MgPb$_{2}$SnSe$_{2}$S$_{2}$ in P2/m, #10 by SCAN (remark: doubtful: the cell and its end members may not have kept one structure) -> E$_{mix}$ (ref. MgPb$_{2}$SnS$_{4}$ and MgPb$_{2}$SnSe$_{4}$, both P2/m) 17.91 meV per atom